DFT results

crystal  space group  case  theory  remark  result
Na4BaTe2  P21/m  -  r²SCAN+rVV10  -  magnetic moment 0.00 μ_B/atom
ZnSe6  C2  -  r²SCAN+rVV10  -  atomic volume 25.7 Å³ per atom
Ba2GaSbS5  Pnma  -  HSE06  -  theoretical smallest direct band-gap energy E_g,dir 3.06 eV
PdGeS  Pmn21  -  r²SCAN+rVV10  -  magnetic moment 0.00 μ_B/atom
Sc2PBr2  P-3m1  -  r²SCAN+rVV10  -  B 38 GPa; modulus of elasticity in shear 23 GPa; elastic modulus (E) 57 GPa
RhRuZr2  Fm-3m  -  isotropic Eliashberg theory in PBEsol  -  superconducting T_c within the isotropic approximation to Eliashberg theory 2.6 K
BaLuCuSe3  Cmcm  -  PBE  -  minimum directional electron effective mass 0.318 m0; electron effective mass in the heaviest direction 0.925 m0; electron effective mass for density of states calculations 0.64 m0; energy separation to the next conduction band at the CBM 0.81 eV; smallest principal effective mass of holes 0.368 m0; m_h* along the heaviest direction 1.494 m0
Tc2YSi2  I4/mmm  -  r2SCAN  the magnetic order is undecided  maximum local moment m_max 0.18 μ_B; saturation magnetic polarisation J_s 0.06 T; magnitude of the spin polarization at the Fermi level 23 %; energy advantage of parallel spin alignment over the best alternative arrangement 2 meV per magnetic atom
PtSeS  F-43m  -  r²SCAN+rVV10  -  magnetic moment 0.00 μ_B/atom
Au2SrNaSb2  P-3m1  -  r²SCAN+rVV10  -  ΔH_f -0.66 eV per atom
Cu3CsS3  P-62m  -  r²SCAN+rVV10  -  ρ_calc 3.20 g/cm³; crystal binding energy relative to isolated atoms 3.64 eV per atom; D(E_F) 0.483 per eV per atom
Na2SbAsSe4  C2  -  at 0 K, r²SCAN+rVV10  -  largest component of the clamped Pockels tensor 77.22 pm/V; maximum n³r (clamped) 1824.8 pm/V; clamped n³r/ε in the optimal direction (ε parallel to the applied field) 49.26 pm/V
Sn6Cu8Li15  P-3  -  r2SCAN  -  red-green coordinate a* minus yellow-blue coordinate b* -29
RuVSi  Pnma  -  PBE  -  ΔH_f -0.48 eV per atom
Bi2Ti2CsN  P4/mmm  -  PBEsol  -  electron-phonon resistivity at 300 K along the direction of highest conductivity 110.96 μΩ cm; resistivity anisotropy ρ_max/ρ_min 3.95; Ziman resistivity ρ_e-ph at T = 77 K 28.01 μΩ cm; phonon-limited TCR at 300 K 0.36 % per K; Drude relaxation time at 300 K 8.6 fs; Drude plasma frequency ω_p from PBEsol 1.96 eV
Pd2Mg5Ca3  P4/mbm  compare: mixture  BEEF-vdW against the same mixture  -  E(compound) − E(competing-phase mixture) in BEEF-vdW 33 meV atom⁻¹